First-principles data

SnSi11 (P-4m2) (+3% biaxial strain in the (001) plane) was studied in GGA-PBEsol, where its length of lattice vector a equals 4.023 Å, its cell parameter along the c axis equals 16.15 Å, its theoretical density equals 2.717 g/cm3, its mean distance to the closest neighbouring atom equals 2.407 Å, its shortest Si–X distance (X in the first shell) equals 2.389 Å and its longest Si–neighbour distance in the first coordination sphere equals 2.555 Å.
SnSi3C4 (Amm2) was studied in GGA-PBEsol, where its length of lattice vector a equals 3.199 Å, its unit cell dimension b equals 6.418 Å, its cell parameter along the c axis equals 9.074 Å, its theoretical density equals 4.474 g/cm3, its mean distance to the closest neighbouring atom equals 1.915 Å and its shortest Sn–X distance (X in the first shell) equals 2.073 Å.